DFT results

Task: estimate the transition-state theory on HSE06-D3(BJ)//r2SCAN+rVV10 result for tricarbonyl(trimethylenemethane)ruthenium adsorbed on a full inhibitor layer of (dimethylamino)trimethylsilane (bound by SiMe3(NMe2) + H* → SiC3H9* + C2H7N; 0.7 per nm²) on methylated a-SiO2 slab modeling SiOCH, bearing 2.8 Si-CH3 groups and 1.4 OH groups per nm² (1.45 nm² cell, gas at 10 Pa) (remark: not checked against measurements; one patch of a glass that a learned potential made; the slab may have a lower form; with estimated vibrations).
Answer: log10 of the equilibrium fractional coverage of the molecular (non-dissociated) precursor state at 250 °C, ignoring its reactions -8.5

Q: What does transition-state theory on r2SCAN+rVV10 give for (1-ethyl-1,4-cyclohexadiene)(ethylbenzene)ruthenium adsorbed on β-Si3N4(0001) with 6.0 OH and 6.0 NH per nm² (1.50 nm² cell, gas at 10 Pa) (remark: not checked against measurements; the slab has a lower form)?
A: The log10 of the equilibrium fractional coverage of the molecular (non-dissociated) precursor state at 250 °C, ignoring its reactions is -6.7.